{"formula": "Bi2Te3 (dibismuth tritelluride)", "sg": "C2/m", "xc": "a symmetry test for polarity (on r2SCAN+D4's structure)", "intrinsic coercive field [MV/cm]": 0.0}